| crystal | space group | case | theory | remark | result |
|---|---|---|---|---|---|
| Au3Pt | P-6m2 | substitutional Co impurity at the Pt site, substituted fraction x = 1/9 | r2SCAN meta-GGA | - | cell parameter a 2.831 angstrom; c lattice constant 9.736 angstrom; relative change in volume per atom -0.226 % |
| BaBePH | P3m1 | (11-20) surface, 17.9 Å film | HSE06 hybrid DFT | - | electron affinity (EA) 1.91 eV |
| scandium sesquitelluride | P-1 | neutral Te vacancy defect (site 1 of 6), 40-atom cell, Sc-rich growth conditions | r2SCAN meta-GGA | - | formation enthalpy 1.11 eV |
| InMgSc2 | Pmmm | (1 1 0) surface plane, 5.2 Å thick layer | HSE06 hybrid DFT | - | electron work function 3.70 eV |
| AlC2MoNb2 | P3m1 | neutral Nb vacancy defect (site 4 of 4), 48 atoms/cell | HSE06 hybrid DFT | doubtful: the cells may differ in a second way, such as a distortion that only some of them made, so their differences needn't come from the stated change | mean density of states in a window of roughly ±0.4 eV centred on E_F 0.367 states/eV per atom |
| Cl4Cs2I2Pd | I4/mmm | substitutional K impurity at the Cs site, substituted fraction x = 1/8 | GGA-PBEsol | - | calculated maximum gap around the Fermi energy 0.583 eV; calculated energy separation between the highest filled and lowest empty states 0.583 eV |
| Co3Ni4V | I4/mmm | (1 0 0) surface plane, 8.6 Å thick layer | BEEF-vdW | doubtful | net spin moment 0.65 μB/atom |
| InAlPAs | Cm | (010) surface, 8.2 Å film | sX-LDA | - | ionization potential 5.79 eV |
| Co3OsGa | Cm | - | PBEsol+SOC | - | calculated bandgap energy 0.00 eV |
| Cr2GaN | R3m | (11-20) surface plane, 8.5 Å thick layer | HSE06 hybrid DFT | - | mean density of states in a window of roughly ±0.2 eV centred on E_F 0.257 states/eV per atom; spin polarization P close to the Fermi level 16.56 % |
| Ge2NiPd2Ru | P4_2/nmc | (0 0 1) surface plane, 12.7 Å thick layer | DFT-LDA | - | mean density of states in a window of roughly ±0.2 eV centred on E_F 0.958 states/eV per atom |
| CoFe3Ni | R3m | - | GGA-PBEsol | not the ground state | mean density of states in a window of roughly ±0.2 eV centred on E_F 1.436 states/eV per atom; spin polarization P close to the Fermi level 5.47 %; G_Hill 58.07 GPa; VRH-averaged elastic modulus E 153.3 GPa; C11 246.0 GPa; C12 79.91 GPa |